PBEsol predicts that 12.5 cat.% Al-doped tetragonal (P42/nmc) ZrO<sub>2</sub> with charge-compensating vacancies on 3.12% of the oxygen sites and the dopants filling consecutive cation planes perpendicular to the c axis of the polar phase (variable-cell relaxation to zero stress, Zr<sub>28</sub>Al<sub>4</sub>O<sub>62</sub> supercell) (remark: the same calculation in r2SCAN+rVV10 missed its lab check; the cell is held, and may deform if free; functionals disagree widely; the atoms moved further after the cell was relaxed, which leaves some stress) has an ε<sub>r</sub>^S (static, mean) of 40.6, a minimum principal value of the static relative permittivity tensor at fixed strain of 20.4, a middle eigenvalue of the static dielectric tensor at fixed strain of 49.4 and a largest principal low-frequency dielectric constant, clamped (fixed strain) of 52.1.
r²SCAN+rVV10 predicts that Mg/W co-substituted Hf<sub>0.5</sub>Zr<sub>0.5</sub>O<sub>2</sub> (monoclinic, P21/c) with cation fractions of 6.25% and 6.25%, respectively (cell and ions relaxed to zero stress, single Hf<sub>14</sub>Zr<sub>14</sub>Mg<sub>2</sub>W<sub>2</sub>O<sub>64</sub> SQS cell) has an ε<sub>r</sub>^S (static, mean) of 19.5, a minimum principal value of the static relative permittivity tensor at fixed strain of 15.8, a middle eigenvalue of the static dielectric tensor at fixed strain of 20.7 and a largest principal low-frequency dielectric constant, clamped (fixed strain) of 22.1.
r2SCAN gives Si/Ce co-substituted ZrO<sub>2</sub> (monoclinic, P21/c) with cation fractions of 3.12% and 3.12%, respectively (cell and ions relaxed to zero stress, single Zr<sub>30</sub>SiCeO<sub>64</sub> SQS cell) an ε<sub>r</sub>^S (static, mean) of 19.9, a minimum principal value of the static relative permittivity tensor at fixed strain of 17.0, a middle eigenvalue of the static dielectric tensor at fixed strain of 20.4 and a largest principal low-frequency dielectric constant, clamped (fixed strain) of 22.5.
PBEsol predicts that monoclinic (P21/c) HfO2 with Ba on 6.25% of the cation sites and Ta on 12.5% of the cation sites (stress-free, one quasi-random Hf26Ta4Ba2O64 cell) has an ε<sub>r</sub>^S (static, mean) of 20.8, a minimum principal value of the static relative permittivity tensor at fixed strain of 16.7, a middle eigenvalue of the static dielectric tensor at fixed strain of 22.3 and a largest principal low-frequency dielectric constant, clamped (fixed strain) of 23.5.
r²SCAN+rVV10 gives the polar Pca2₁ phase of HfO<sub>2</sub> with 12.5 cat.% Sc and 6.25 cat.% Mo (cell and ions relaxed to zero stress, single Hf<sub>26</sub>Sc<sub>4</sub>Mo<sub>2</sub>O<sub>64</sub> SQS cell) an ε<sub>r</sub>^S (static, mean) of 22.7, an ε<sub>aa</sub>(0) at fixed strain, a being the long axis of 19.2, a low-frequency dielectric constant along [010], clamped cell of 24.8 and a static dielectric constant along the polar c axis at fixed strain of 24.1.
PBEsol predicts that tetragonal (P42/nmc) ZrO<sub>2</sub> co-doped with 6.25 at.% Sr and 12.5 at.% Nb (cation basis) (cell and ions relaxed to zero stress, single Zr<sub>26</sub>Nb<sub>4</sub>Sr<sub>2</sub>O<sub>64</sub> SQS cell) (remark: the same calculation in r2SCAN+rVV10 missed its lab check; the tetragonal cell is distorted, and is tetragonal only on average; linear only in small fields) has an ε<sub>r</sub>^S (static, mean) of 36.2, a minimum principal value of the static relative permittivity tensor at fixed strain of 20.9, a middle eigenvalue of the static dielectric tensor at fixed strain of 40.6 and a largest principal low-frequency dielectric constant, clamped (fixed strain) of 47.1.
PBEsol predicts that monoclinic (P21/c) HfO2 with La on 3.12% of the cation sites and H on 1.56% of the anion sites (stress-free, one quasi-random Hf31LaO63H cell) has an ε<sub>r</sub>^S (static, mean) of 18.6, a minimum principal value of the static relative permittivity tensor at fixed strain of 15.3, a middle eigenvalue of the static dielectric tensor at fixed strain of 19.3 and a largest principal low-frequency dielectric constant, clamped (fixed strain) of 21.1.
r2SCAN predicts that tetragonal (P42/nmc) HfO2 with La on 6.25% of the cation sites and P on 6.25% of the cation sites (stress-free, one quasi-random Hf28La2P2O64 cell) (remark: the same calculation in r2SCAN+rVV10 missed its lab check; the tetragonal cell is distorted, and is tetragonal only on average; the cell is held, and may deform if free; functionals disagree widely) has an ε<sub>r</sub>^S (static, mean) of 48.0, a minimum principal value of the static relative permittivity tensor at fixed strain of 24.7, a middle eigenvalue of the static dielectric tensor at fixed strain of 49.5 and a largest principal low-frequency dielectric constant, clamped (fixed strain) of 69.7.
PBEsol gives polar orthorhombic Hf<sub>0.75</sub>Zr<sub>0.25</sub>O<sub>2</sub> (space group 29) with cation-site Ca at 6.25% and compensating O vacancies on 3.12% of the O sublattice (cell and ions relaxed to zero stress, single Hf<sub>23</sub>Zr<sub>7</sub>Ca<sub>2</sub>O<sub>62</sub> SQS cell) an ε<sub>r</sub>^S (static, mean) of 22.8, an ε<sub>aa</sub>(0) at fixed strain, a being the long axis of 20.4, a low-frequency dielectric constant along [010], clamped cell of 23.9 and a static dielectric constant along the polar c axis at fixed strain of 24.2.
PBEsol predicts that perovskite-phase SrTiO<sub>3</sub> with Nd occupying 2 of the Sr sites and Al occupying 2 of the Ti sites in 8 formula units (one SQS configuration, stress-free cell, SG Cm, axes ordered a ≤ b ≤ c (pseudocubic), single domain, 0 K, fixed strain) (remark: the same calculation in r2SCAN+rVV10 missed its lab check; functionals disagree on whether it's polar; the cell is polar, so this may be a frozen ferroelectric's response; omits the quantum motion that keeps real SrTiO3 non-polar) has an orientationally averaged static dielectric constant of 144, a static k-value in the a direction of 145, a static relative permittivity along the b axis of 144 and a c-axis static κ of 144.
HSE06 predicts that Sc,H-codoped polar orthorhombic ZrO<sub>2</sub> (Pca2₁) with Sc on 3.12% of cation sites and H on 1.56% of anion sites (cell and ions relaxed to zero stress, single Zr<sub>31</sub>ScO<sub>63</sub>H SQS cell) has an ε<sub>r</sub>^S (static, mean) of 24.4, an ε<sub>aa</sub>(0) at fixed strain, a being the long axis of 20.7, a low-frequency dielectric constant along [010], clamped cell of 26.1 and a static dielectric constant along the polar c axis at fixed strain of 26.4.
r2SCAN predicts that V,N-codoped t-ZrO<sub>2</sub> (P42/nmc) with 6.25% V on the cation sublattice and 3.12% N on the anion sublattice (cell and ions relaxed to zero stress, single Zr<sub>30</sub>V<sub>2</sub>O<sub>62</sub>N<sub>2</sub> SQS cell) (remark: the same calculation in r2SCAN+rVV10 missed its lab check) has an ε<sub>r</sub>^S (static, mean) of 49.1, a minimum principal value of the static relative permittivity tensor at fixed strain of 20.0, a middle eigenvalue of the static dielectric tensor at fixed strain of 59.8 and a largest principal low-frequency dielectric constant, clamped (fixed strain) of 67.3.
LDA gives V,N-codoped t-ZrO<sub>2</sub> (P42/nmc) with 3.12% V on the cation sublattice and 1.56% N on the anion sublattice (cell and ions relaxed to zero stress, single Zr<sub>31</sub>VO<sub>63</sub>N SQS cell) (remark: the same calculation in r2SCAN+rVV10 missed its lab check) an ε<sub>r</sub>^S (static, mean) of 37.4, a minimum principal value of the static relative permittivity tensor at fixed strain of 22.2, a middle eigenvalue of the static dielectric tensor at fixed strain of 44.6 and a largest principal low-frequency dielectric constant, clamped (fixed strain) of 45.5.
r2SCAN gives the polar Pca2₁ phase of HfO<sub>2</sub> with 6.25 cat.% Al and 3.12 cat.% Mo (cell and ions relaxed to zero stress, single Hf<sub>29</sub>Al<sub>2</sub>MoO<sub>64</sub> SQS cell) an ε<sub>r</sub>^S (static, mean) of 25.4, an ε<sub>aa</sub>(0) at fixed strain, a being the long axis of 19.6, a low-frequency dielectric constant along [010], clamped cell of 28.4 and a static dielectric constant along the polar c axis at fixed strain of 28.3.
r²SCAN+rVV10 gives polar orthorhombic (Pca21) HfO2 with La on 6.25% of the cation sites and compensating vacancies on 1.56% of the O sites ((001) film at 0% biaxial strain, one quasi-random Hf30La2O63 cell) (remark: not checked against measurements) an ε<sub>r</sub>^S (static, mean) of 21.9, a static dielectric constant normal to the film at fixed strain of 23.0, a direction-averaged optical permittivity of 4.71, an ε<sub>aa</sub>(0) at fixed strain, a being the long axis of 19.8, a low-frequency dielectric constant along [010], clamped cell of 23.1 and a static dielectric constant along the polar c axis at fixed strain of 23.0.
r²SCAN+rVV10 with PBEsol's Born charges and ε∞ gives perovskite-phase BaTiO<sub>3</sub> with Ca occupying 1 of the Ba sites and Zr occupying 1 of the Ti sites in 8 formula units (single SQS cell clamped at its stress-free shape and volume, R3m space group, pseudocubic setting with a ≤ b ≤ c, one domain, T = 0 K) (remark: this method missed its lab check; the cell is polar, so this may be a frozen ferroelectric's response) an orientationally averaged static dielectric constant of 49.5, a static k-value in the a direction of 49.5, a static relative permittivity along the b axis of 49.5 and a c-axis static κ of 49.5.
r²SCAN+rVV10 predicts that monoclinic (P21/c) Hf0.25Zr0.75O2 with Ti on 3.12% of the cation sites (stress-free, one quasi-random Zr24Hf7TiO64 cell) has an ε<sub>r</sub>^S (static, mean) of 19.9, a minimum principal value of the static relative permittivity tensor at fixed strain of 16.0, a middle eigenvalue of the static dielectric tensor at fixed strain of 20.9 and a largest principal low-frequency dielectric constant, clamped (fixed strain) of 22.8.
r²SCAN+rVV10 predicts that La/V co-substituted HfO<sub>2</sub> (monoclinic, P21/c) with cation fractions of 3.12% and 3.12%, respectively (cell and ions relaxed to zero stress, single Hf<sub>30</sub>LaVO<sub>64</sub> SQS cell) has an ε<sub>r</sub>^S (static, mean) of 19.7, a minimum principal value of the static relative permittivity tensor at fixed strain of 15.4, a middle eigenvalue of the static dielectric tensor at fixed strain of 21.1 and a largest principal low-frequency dielectric constant, clamped (fixed strain) of 22.7.
r2SCAN gives La/Ta co-substituted Hf<sub>0.5</sub>Zr<sub>0.5</sub>O<sub>2</sub> (monoclinic, P21/c) with cation fractions of 6.25% and 6.25%, respectively (in-plane cell vectors of the polar phase's (001) plane scaled by +2% biaxial strain, own orientation of lowest energy, one special quasi-random Hf<sub>14</sub>Zr<sub>14</sub>La<sub>2</sub>Ta<sub>2</sub>O<sub>64</sub> cell) (remark: not checked against measurements) an ε<sub>r</sub>^S (static, mean) of 21.4, a low-frequency clamped dielectric constant normal to the film, long and twofold axes in-plane of 24.8, a direction-averaged optical permittivity of 4.72, a minimum principal value of the static relative permittivity tensor at fixed strain of 17.1, a middle eigenvalue of the static dielectric tensor at fixed strain of 21.3 and a largest principal low-frequency dielectric constant, clamped (fixed strain) of 25.8.
r²SCAN+rVV10 with PBEsol's Born charges and ε∞ gives Ruddlesden-Popper Sr<sub>5</sub>Ti<sub>4</sub>O<sub>13</sub> with 2 Ti replaced by Zr per 2 formula units (lowest arrangement found, stress-free, space group Cc, the ideal Ruddlesden-Popper cell's axes a ≤ b, single domain at 0 K and fixed strain) (remark: this method missed its lab check; the cell is polar, so this may be a frozen ferroelectric's response) an orientationally averaged static dielectric constant of 147, a static k-value in the a direction of 203, a static relative permittivity along the b axis of 203 and a c-axis static κ of 34.5.
r2SCAN gives tetragonal (P42/nmc) HfO<sub>2</sub> co-doped with 6.25 at.% Y and 6.25 at.% V (cation basis) (cell and ions relaxed to zero stress, single Hf<sub>28</sub>Y<sub>2</sub>V<sub>2</sub>O<sub>64</sub> SQS cell) (remark: the same calculation in r2SCAN+rVV10 missed its lab check; the tetragonal cell is distorted, and is tetragonal only on average; linear only in small fields) an ε<sub>r</sub>^S (static, mean) of 37.9, a minimum principal value of the static relative permittivity tensor at fixed strain of 21.4, a middle eigenvalue of the static dielectric tensor at fixed strain of 42.3 and a largest principal low-frequency dielectric constant, clamped (fixed strain) of 50.0.
PBEsol predicts that K/Ta co-doped perovskite CaTiO<sub>3</sub> (1 K_Ca + 1 Ta_Ti per 8 f.u.) (single stress-free SQS, space group P1, pseudocubic axes a ≤ b ≤ c, single-domain response at 0 K and constant strain) (remark: the same calculation in r2SCAN+rVV10 missed its lab check; the perovskite cell's tilts and polarity may come from its cation order; the cell is polar, so this may be a frozen ferroelectric's response; r2SCAN+rVV10 overestimates undoped CaTiO3's permittivity) has an orientationally averaged static dielectric constant of 167, a static k-value in the a direction of 237, a static relative permittivity along the b axis of 177 and a c-axis static κ of 87.0.
HSE06 gives monoclinic (P21/c) Hf0.5Zr0.5O2 with Pr on 6.25% of the cation sites and compensating vacancies on 1.56% of the O sites (stress-free, one quasi-random Hf15Zr15Pr2O63 cell) an ε<sub>r</sub>^S (static, mean) of 18.5, a minimum principal value of the static relative permittivity tensor at fixed strain of 15.7, a middle eigenvalue of the static dielectric tensor at fixed strain of 19.0 and a largest principal low-frequency dielectric constant, clamped (fixed strain) of 20.7.
PBEsol gives an anatase TiO<sub>2</sub> supercell of 16 formula units with 2 La and 1 W substituting for Ti (minimum-energy configuration among those examined, no residual stress, sp. gr. P1, anatase parent-cell axes (a ≤ b), monodomain at constant strain and 0 K) (remark: the same calculation in r2SCAN+rVV10 missed its lab check; the cell is polar, so this may be a frozen ferroelectric's response) an orientationally averaged static dielectric constant of 44.2, a static k-value in the a direction of 47.1, a static relative permittivity along the b axis of 59.7 and a c-axis static κ of 25.9.
r²SCAN+rVV10 predicts that Ge/Sn co-substituted ZrO<sub>2</sub> (monoclinic, P21/c) with cation fractions of 6.25% and 6.25%, respectively (cell and ions relaxed to zero stress, single Zr<sub>28</sub>Ge<sub>2</sub>Sn<sub>2</sub>O<sub>64</sub> SQS cell) has an ε<sub>r</sub>^S (static, mean) of 19.7, a minimum principal value of the static relative permittivity tensor at fixed strain of 16.1, a middle eigenvalue of the static dielectric tensor at fixed strain of 19.7 and a largest principal low-frequency dielectric constant, clamped (fixed strain) of 23.2.
LDA predicts that polar orthorhombic (Pca21) Hf0.5Zr0.5O2 with La on 6.25% of the cation sites and Cl on 3.12% of the anion sites (stress-free, one quasi-random Hf15Zr15La2O62Cl2 cell) has an ε<sub>r</sub>^S (static, mean) of 23.4, an ε<sub>aa</sub>(0) at fixed strain, a being the long axis of 21.2, a low-frequency dielectric constant along [010], clamped cell of 24.8 and a static dielectric constant along the polar c axis at fixed strain of 24.3.
r2SCAN predicts that polar orthorhombic (Pca21) HfO2 with Y on 3.12% of the cation sites and V on 3.12% of the cation sites (stress-free, one quasi-random Hf30YVO64 cell) has an ε<sub>r</sub>^S (static, mean) of 24.2, an ε<sub>aa</sub>(0) at fixed strain, a being the long axis of 21.1, a low-frequency dielectric constant along [010], clamped cell of 26.4 and a static dielectric constant along the polar c axis at fixed strain of 25.2.
LDA gives monoclinic (P21/c) HfO2 with Ba on 6.25% of the cation sites and compensating vacancies on 3.12% of the O sites (clamped to the polar phase's (001) plane at -2% biaxial strain, in its own lowest orientation, one quasi-random Hf30Ba2O62 cell) (remark: not checked against measurements; the monoclinic phase is strongly distorted) an ε<sub>r</sub>^S (static, mean) of 18.9, a strain-clamped static relative permittivity normal to the film, longest cell axis out of plane and unique twofold axis in plane of 16.9, a direction-averaged optical permittivity of 4.96, a minimum principal value of the static relative permittivity tensor at fixed strain of 16.2, a middle eigenvalue of the static dielectric tensor at fixed strain of 17.4 and a largest principal low-frequency dielectric constant, clamped (fixed strain) of 23.0.